{"formula": "B1 MgO", "case": "Sc-vacancy pair (Sc(Mg)–V(Mg)), charge +2, spin 3/2, about C2v symmetry, nucleus: Mg with 6 O at 2.01 to 2.24 Å, 2.24 Å from the atom with the most spin, mean of 2 alike", "xc": "PBEsol on HSE06 geometries", "²⁵Mg NQCC [MHz]": 2.41, "∫(ρ↑ − ρ↓) dV over the atom's Voronoi cell [electrons]": 0.005}
{"formula": "monoclinic HfO2", "case": "Sn-Li pair (Sn(Hf)–Li(i)), charge +1, atom: O with 1 Li at 2.02 Å, 1 Sn at 2.15 Å and 3 Hf at 2.25 to 2.37 Å, 2.0 Å from the defect", "xc": "PBEsol ΔSCF on r²SCAN geometries", "remark": "such values missed their lab check", "O 1s BE shift referenced to the same crystallographic site in the pristine host [eV]": 0.36, "ΔEB(O 1s) relative to the perfect-crystal O site average [eV]": 0.60}
{"formula": "an As vacancy near the interface of Al2O3 on cation-terminated In0.5Ga0.5As(001)", "case": "2.0 Å into the In0.5Ga0.5As from interface 1, the upper cation-terminated (001) face of In0.5Ga0.5As against Al2O3", "xc": "hybrid DFT (HSE06)", "remark": "one site in one model; a metastable level; this method missed its lab check", "(+3/+2) charge transition level above the VBM of In0.5Ga0.5As [eV]": 0.21}
{"formula": "wurtzite ZnO", "sg": "P63mc", "case": "N on O's site next to interstitial Li, charge +1, spin 1/2, about Cs symmetry, nucleus: Zn with 3 O at 1.93 to 1.94 Å and 1 N at 2.18 Å, 2.18 Å from the atom with the most spin", "xc": "hybrid DFT (HSE06)", "⁶⁷Zn electric quadrupole coupling e²qQ/h [MHz]": 35.2, "ηQ": 0.09, "∫(ρ↑ − ρ↓) dV over the atom's Voronoi cell [electrons]": 0.064, "local s-channel spin population (PAW-sphere projection) [electrons]": -0.002, "site-projected net spin of p character (PAW sphere) [electrons]": 0.027, "integrated d spin density inside the atomic PAW sphere [electrons]": 0.031}
{"formula": "Ta2AlC", "sg": "P63/mmc", "case": "Mo(i) migration", "xc": "DFT (r2SCAN)", "remark": "not checked against measurements", "activation energy for migration within the (001) plane [eV]": 1.18, "upper bound on the barrier to 3D long-range migration, Em [eV]": 8.72, "solution energy at the highest saddle point, relative to bulk Mo [eV]": 3.90}
{"formula": "decomposition of SiH2I2* to SiH2I* + I* on Ni/Si-terminated NiSi(111) preloaded with 5.2 I/nm²", "case": "cell cross-section 1.16 nm^2", "xc": "rev-vdW-DF2", "remark": "this method missed its lab check on clean surfaces' barriers; the surface itself rearranges", "ETS − E(gas-phase reactant) [eV]": 1.07}
{"formula": "MoC", "sg": "P-6m2", "case": "vanadium diffusing by the vacancy mechanism, substitutional on the Mo site, paired with V_Mo", "xc": "DFT (r2SCAN)", "remark": "this method missed its lab check", "activation energy for diffusion with a frozen-in vacancy concentration [eV]": 2.73}
{"formula": "clean rhodium (111) surface", "case": "ordered monolayer of the carboxylic acid C12H22O2 (R-COOH → RCOO* + ½ H2, R = undec-10-enyl), 4.6 molecules/nm², 2 per cell", "xc": "rev-vdW-DF2", "remark": "not checked against measurements", "energy change per molecule on reaction of the gas with the uncoated surface (negative if energy is released) [eV]": -1.68, "ΔE_rxn per unit area (vs uncoated surface + gas, negative if exothermic) [eV/nm²]": -7.7, "φ (uncoated substrate) [eV]": 5.46}
{"formula": "atomic fluorine adsorbed on suspended monolayer 2H-WS2 subjected to 2% equibiaxial tension", "xc": "hybrid DFT (HSE06)", "remark": "not checked against measurements", "binding energy of the free neutral atom to the sheet (positive if bound) [eV]": 0.98}
{"formula": "reaction NH3* → NH2* + H* on Ir(111) precovered with 1.9 hfac per nm²", "case": "1.61 nm² cell, hfac: hexafluoroacetylacetonate", "xc": "r²SCAN+rVV10//rev-vdW-DF2", "remark": "the same calculation in rev-vdW-DF2 missed its lab check on clean surfaces' barriers; the layer rearranges into a higher form than its reference, and a lower one may exist", "reverse reaction barrier with respect to separately adsorbed products [eV]": 1.38}
{"formula": "polar orthorhombic (Pca21) HfO2 with Y on 6.25% of the cation sites and H on 3.12% of the anion sites", "case": "stress-free, one quasi-random Hf30Y2O62H2 cell", "xc": "DFT (LDA)", "remark": "not checked against measurements", "a lattice parameter [Å]": 5.189, "b [Å]": 4.991, "cell parameter c [Å]": 5.018}
{"formula": "pre-reaction complex of the gas-phase ligand exchange WH3F3 + BH3 → WH4F2 + BH2F", "case": "singlet state", "xc": "ωB97M-V//ωB97X-D3(BJ)", "remark": "not checked against measurements", "enthalpy relative to the separated reactants at 298 K [kJ/mol]": -91.8}